Computed values

HSE06 predicts that the Cl2F4Rb2W (010) surface in C2/m (d_slab = 6.2 Å) has a theoretical E_g (direct) of 1.505 eV.
mBEEF predicts that the (100) surface of AgSbS in Pnma (18.5 Å film) has a theoretical E_g (direct) of 0.775 eV.